Simulation summary

We ran r2SCAN+rVV10 on BiIrTe (space group P21/c) and found that its volume is 24.3 Å³ per atom.
When CaThGe3 (space group Pmma) is calculated with r²SCAN, the volume is 24.4 Å³ per atom.